formula; space group; case; functional; remark; result
disilicon dinitride oxide; Cmc2_1; O antisite on the N site next to a Si vacancy defect, charge +1, atom: O with 2 Si at 1.63 to 1.65 Å, part of the defect; r2SCAN ΔSCF; such values missed their lab check; "core-level O 1s binding-energy shift (relative to the perfect crystal) 0.82 eV; initial-state part of the O 1s shift (relative to the perfect crystal) 0.74 eV; final-state (screening) part of the O 1s shift (relative to the perfect crystal) 0.08 eV"
clean Cu(110) surface after uptake of 1.4 O atoms/nm²; -; reaction O(g) → O(surface), cell area 0.72 nm²; r2SCAN+rVV10; this method missed its lab check; mean reaction energy (from zero up to this coverage) -4.68 eV
HF-facilitated water attack on cluster-modeled SiGe (GeH2(SiH3)-SiH3) with Ge-Si bond rupture in an aqueous medium; -; 1 M etchant, +3 explicit H2O, direct reaction, no adduct formed; ωB97M-V/C-PCM//B3LYP-D4; "this method missed its lab check; ωB97M-V's barriers for Ge and SiGe are far above those from measured etch rates"; "Gibbs energy barrier at 25 °C (largest rise from the reactants or any minimum reached first) 194.6 kJ/mol; log10 of the Eyring rate per bond in s⁻¹ (25 °C, 1 mol/L of etchant) -21.3"
amorphous SiO2 film surface with an areal OH density of 4.1/nm²; -; "reaction Ru(PhEt)(Et-chd) → Ru(PhEt)* + Et-chd (Ru(PhEt)(Et-chd) = (1-ethyl-1,4-cyclohexadiene)(ethylbenzene)ruthenium) at a full inhibitor layer of butylphosphonic acid (bound by BuPO3H2 + OH* → PC4H10O3* + H2O; 3.4 per nm²), supercell area of 1.45 nm²"; HSE06-D3(BJ)//r2SCAN+rVV10; "not checked against measurements; a spectator ligand has slipped on or left its metal; one patch of a glass that a learned potential made; the slab has a lower form"; reaction energy (from the separated reactants to the separated products) 3.52 eV
Ce-doped monoclinic ZrO2 (P21/c) with 12.5% of cation sites substituted; -; in-plane lattice fixed to the polar phase's (001) plane at +2% biaxial strain, most stable orientation of this phase, one Zr28Ce4O64 special quasirandom structure; HSE06 on r2SCAN+rVV10 geometries; not checked against measurements; calculated band gap (counting any defect levels) 3.96 eV
low-density amorphous InGaZnO4 (4.75 g/cm³); -; "O atom (bonded to 1 In, 1 Ga and 2 Zn; 3.29 Å from the defect) at an O vacancy holding one H (charge +1; as H on metal; the missing O was bonded to 1 In, 2 Ga and 1 Zn; nearest metals Ga at 1.9 Å, Ga at 2.2 Å, In at 2.3 Å, Zn at 2.5 Å and Ga at 3.0 Å)"; LAK on r2SCAN geometries; "such values missed their lab check; a learned potential made the glass"; quadrupole coupling C_Q of ¹⁷O 2.18 MHz
a regular Ga-O bond near the interface of amorphous Al2O3 on amorphous In3GaZn2O8; -; 0.4 Å into the amorphous Al2O3 from interface 1, total charge 0, reaction: Ga-O + H2O → Ga-OH + H-O; DFT (r2SCAN); "one path at one site in one model; may include a change elsewhere in the stack; the products have a lower arrangement; only H's modes are counted, with one too many at the saddle; not checked against measurements"; "zero-point correction to the forward barrier (with hydrogen) -0.105 eV; zero-point correction to the forward barrier (with deuterium) -0.074 eV; zero-point correction to the reverse barrier (with hydrogen) -0.066 eV; zero-point correction to the reverse barrier (with deuterium) -0.047 eV; zero-point correction to the reaction energy (with hydrogen) -0.039 eV; zero-point correction to the reaction energy (with deuterium) -0.027 eV"
La on Hf's site in a stack of monoclinic HfO2(010) between W(110) electrodes; -; 2.6 Å from the electrode's outer plane at interface 1, at a site bonded to 5 O, 9.4×10¹³ per cm²; hybrid DFT (HSE06); "one site in one model; only its sign was checked against measurements"; shift of the electron barrier (positive if the effective work function rises) 0.07 eV
clean monoclinic HfO2(-111) surface; -; "C atom (bonded to 2 H, N and C; one of 3 alike) of intact adsorbed Hf(NEtMe)4, at a coverage of 0.76/nm²"; HSE06 ΔSCF on r2SCAN+rVV10 geometries; not checked against measurements; core-level C 1s binding-energy shift (relative to C bonded to 2 H, N and C in gaseous Hf(NEtMe)4) -0.35 eV
clean Mo(110); -; one impact of a neutral 5 eV H atom, normally incident on a substrate at 0 K, aimed 0.1 Å off the outermost molybdenum atom, along a line 0.10 Å from top-layer molybdenum and 1.47 Å from molybdenum 2.1 Å beneath the top; r2SCAN molecular dynamics; "the error in the total energy is over a tenth of the energy lost; one trajectory, not a mean; leaves out the loss to the electrons, which may be larger"; "kinetic energy of the atoms that stay (at the run's end, after 74 fs) 0.06 eV; gain in potential energy (at the run's end, after 74 fs) 0.13 eV; energy carried off by the damping that stands for the surrounding solid (at the run's end, after 74 fs) 0.00 eV"
the gas-phase dissociative electron attachment e⁻ + IrBr4 → IrBr3 + Br⁻; -; -; r2SCAN-D4//ωB97X-D3(BJ); "not checked against measurements; a ground state's spin is unsure"; thermochemical threshold energy at 0 K -1.24 eV
Σ65 (11 3 0)[001] symmetric tilt grain boundary in bcc W; -; -; DFT (r2SCAN); not checked against measurements; "work of separation to the crystal's plain, relaxed faces 5.54 J/m²; work of cleaving the perfect crystal on the boundary's planes 8.28 J/m²"